Within r²SCAN + spin-orbit coupling, free carriers (electrons) in Ba2CdUO6 (Fm-3m, #225) (remark: The undoped crystal's own electrons and holes change the coefficient by 10 μV/K or more up to 10¹⁹ per cm³ at 900 K, and the second set's often at heavier doping and lower temperature too. Those values, of which some even have their sign reversed, hang on the gap, and on giving electrons and holes the same relaxation time. r2SCAN usually makes a gap too narrow. HSE06 gives these bands a gap of 3.32 eV; The electrons are so heavy that they may hop rather than move in bands, which the calculation assumes) is found to have a thermoelectric power (TEP) at 900 K with doping of 1e+18 per cubic centimetre of 836 μV/K, a thermoelectric power (TEP) at 900 K with doping of 1e+19 per cubic centimetre of -548 μV/K, a thermoelectric power (TEP) at 900 K with doping of 1e+20 per cubic centimetre of -413 μV/K and a thermoelectric power (TEP) at 900 K with doping of 1e+21 per cubic centimetre of -208 μV/K.

Free carriers (electrons) in MgHgCd2S4 (I-42m, #121) was studied in HSE06 + spin-orbit coupling, where its thermoelectric power (TEP) at 900 K with doping of 1e+18 per cubic centimetre equals -432 μV/K, its thermoelectric power (TEP) at 900 K with doping of 1e+19 per cubic centimetre equals -241 μV/K and its thermoelectric power (TEP) at 900 K with doping of 1e+20 per cubic centimetre equals -89 μV/K.

Within r²SCAN + spin-orbit coupling, electrons in Ge2TeSe (R-3m) (remark: The undoped crystal's own electrons and holes change the coefficient by 10 μV/K or more up to 10¹⁸ per cm³ at 300 K, up to 10¹⁹ at 600 K and up to 10²⁰ at 900 K, and the second set's often at heavier doping and lower temperature too. Those values, of which some even have their sign reversed, hang on the gap, and on giving electrons and holes the same relaxation time. r2SCAN usually makes a gap too narrow. HSE06 gives these bands a gap of 0.44 eV) is found to have a thermoelectric power (TEP) at 900 K with doping of 1e+18 per cubic centimetre of 33 μV/K, a thermoelectric power (TEP) at 900 K with doping of 1e+19 per cubic centimetre of -87 μV/K, a thermoelectric power (TEP) at 900 K with doping of 1e+20 per cubic centimetre of -341 μV/K and a thermoelectric power (TEP) at 900 K with doping of 1e+21 per cubic centimetre of -204 μV/K.

Free carriers (electrons) in beta-copper iodide (P-3m1, #164) was studied in HSE06 + spin-orbit coupling, where its thermoelectric power (TEP) at 900 K with doping of 1e+18 per cubic centimetre equals -465 μV/K, its thermoelectric power (TEP) at 900 K with doping of 1e+19 per cubic centimetre equals -272 μV/K and its thermoelectric power (TEP) at 900 K with doping of 1e+20 per cubic centimetre equals -118 μV/K.

Electrons in CuIn3P2S2 (P-4m2) was studied in HSE06 + spin-orbit coupling, where its thermoelectric power (TEP) at 900 K with doping of 1e+18 per cubic centimetre equals -368 μV/K, its thermoelectric power (TEP) at 900 K with doping of 1e+19 per cubic centimetre equals -186 μV/K and its thermoelectric power (TEP) at 900 K with doping of 1e+20 per cubic centimetre equals -68 μV/K.

Electrons in MgCN2 (P63/mmc) was studied in HSE06 + spin-orbit coupling, where its thermoelectric power (TEP) at 900 K with doping of 1e+18 per cubic centimetre equals -723 μV/K, its thermoelectric power (TEP) at 900 K with doping of 1e+19 per cubic centimetre equals -525 μV/K, its thermoelectric power (TEP) at 900 K with doping of 1e+20 per cubic centimetre equals -329 μV/K and its thermoelectric power (TEP) at 900 K with doping of 1e+21 per cubic centimetre equals -152 μV/K.

Hole carriers in Ba2V2O7 (barium pyrovanadate) (P-1, #2) was studied in r²SCAN + spin-orbit coupling (remark: The holes are so heavy that they may hop rather than move in bands, which the calculation assumes), where its thermoelectric power (TEP) at 900 K with doping of 1e+18 per cubic centimetre equals 820 μV/K, its thermoelectric power (TEP) at 900 K with doping of 1e+19 per cubic centimetre equals 622 μV/K, its thermoelectric power (TEP) at 900 K with doping of 1e+20 per cubic centimetre equals 424 μV/K and its thermoelectric power (TEP) at 900 K with doping of 1e+21 per cubic centimetre equals 226 μV/K.

Within HSE06 + spin-orbit coupling, hole carriers in ZrTe3 (zirconium tritelluride) (P21/m, #11) is found to have a thermoelectric power (TEP) at 900 K with doping of 1e+18 per cubic centimetre of -52 μV/K, a thermoelectric power (TEP) at 900 K with doping of 1e+19 per cubic centimetre of -52 μV/K, a thermoelectric power (TEP) at 900 K with doping of 1e+20 per cubic centimetre of -54 μV/K and a thermoelectric power (TEP) at 900 K with doping of 1e+21 per cubic centimetre of -68 μV/K.

Within r²SCAN + spin-orbit coupling, hole carriers in CuAlSnSe4 (I-4, #82) (remark: The undoped crystal's own electrons and holes change the coefficient by 10 μV/K or more up to 10¹⁸ per cm³ at 900 K, and the second set's often at heavier doping and lower temperature too. Those values hang on the gap, and on giving electrons and holes the same relaxation time. r2SCAN usually makes a gap too narrow. HSE06 gives these bands a gap of 1.52 eV) is found to have a thermoelectric power (TEP) at 900 K with doping of 1e+18 per cubic centimetre of 308 μV/K, a thermoelectric power (TEP) at 900 K with doping of 1e+19 per cubic centimetre of 566 μV/K, a thermoelectric power (TEP) at 900 K with doping of 1e+20 per cubic centimetre of 379 μV/K and a thermoelectric power (TEP) at 900 K with doping of 1e+21 per cubic centimetre of 196 μV/K.

Within HSE06 + spin-orbit coupling, hole carriers in BiAlO3 (Pcca, #54) is found to have a thermoelectric power (TEP) at 900 K with doping of 1e+18 per cubic centimetre of 755 μV/K, a thermoelectric power (TEP) at 900 K with doping of 1e+19 per cubic centimetre of 556 μV/K, a thermoelectric power (TEP) at 900 K with doping of 1e+20 per cubic centimetre of 359 μV/K and a thermoelectric power (TEP) at 900 K with doping of 1e+21 per cubic centimetre of 172 μV/K.

Within r²SCAN + spin-orbit coupling, free carriers (electrons) in HgGa2Se2 (R-3m, #166) is found to have a thermoelectric power (TEP) at 900 K with doping of 1e+18 per cubic centimetre of -628 μV/K, a thermoelectric power (TEP) at 900 K with doping of 1e+19 per cubic centimetre of -431 μV/K, a thermoelectric power (TEP) at 900 K with doping of 1e+20 per cubic centimetre of -242 μV/K and a thermoelectric power (TEP) at 900 K with doping of 1e+21 per cubic centimetre of -104 μV/K.

Electrons in NdB3O6 (C2/c) was studied in HSE06 hybrid DFT, where its thermoelectric power (TEP) at 900 K with doping of 1e+18 per cubic centimetre equals -794 μV/K, its thermoelectric power (TEP) at 900 K with doping of 1e+19 per cubic centimetre equals -596 μV/K, its thermoelectric power (TEP) at 900 K with doping of 1e+20 per cubic centimetre equals -398 μV/K and its thermoelectric power (TEP) at 900 K with doping of 1e+21 per cubic centimetre equals -198 μV/K.